{"formula": "La4Co3O10", "sg": "Fmm2", "xc": "r2SCAN+U", "d ln M/d ln V": 0.66, "inverse volume compressibility [GPa]": 174}
{"formula": "hexagonal Co1 Ni1", "sg": "P-6m2", "xc": "r2SCAN meta-GGA", "d ln M/d ln V": 0.42, "inverse volume compressibility [GPa]": 227}